DFT results

formula  system  functional  remark  result
SOCl2 on p(2×2)-O/Ru(0001), 0.25 ML O in hcp hollows  not dissociated, surface concentration 0.99E14 cm-2  r2SCAN+rVV10  at best metastable, as a reacted form is lower in r2SCAN+rVV10  shortest interfacial O-Ru bond, adsorbate O to substrate Ru 2.22 Å; largest Δd(S-O) on adsorption 0.047 Å; largest Δd(S-Cl) on adsorption -0.019 Å
otherwise bare RuAl(110) slab with adsorbed methanol  not dissociated, surface concentration 1.00E14 cm-2  rev-vdW-DF2  -  shortest interfacial O-Ru bond, adsorbate O to substrate Ru 2.28 Å
HCOOH on unpassivated RuO2(110)  not dissociated, surface concentration 0.85E14 cm-2  r2SCAN+rVV10  the slab's magnetism is unchecked; the slab's magnetism is probably much exaggerated; at best metastable, as a reacted form is lower in r2SCAN+rVV10  shortest interfacial O-Ru bond, adsorbate O to substrate Ru 2.12 Å; shortest O-H···O hydrogen bond length, from the adsorbate's H to the acceptor 1.81 Å; largest Δd(C-O) on adsorption -0.045 Å; largest Δd(O-H) on adsorption 0.022 Å; largest Δd(C-H) on adsorption -0.006 Å